compound; symmetry; functional; ΔEf [eV/atom]
Li2VO2F; C2/m, No. 12; r2SCAN+U; -2.71